Within rev-vdW-DF2, COOH adsorbed on Ru(0001) precovered with 1.9 (Cp) per nm² (1.59 nm² cell) is found to have a shortest bond from adsorbate O to surface Ru of 2.17 Å, a shortest bond from adsorbate C to surface Ru of 2.03 Å, a longest O-C bond length within the adsorbate of 1.35 Å and a O-H bond length within the adsorbate of 0.98 Å.